ScFe6Ge6 (10-11) (space group P6/mmm, #191) (3.8 Å thick) was studied in DFT-r2SCAN (remark: not the ground state), where its surface energy per unit area equals 1.42 J/m^2.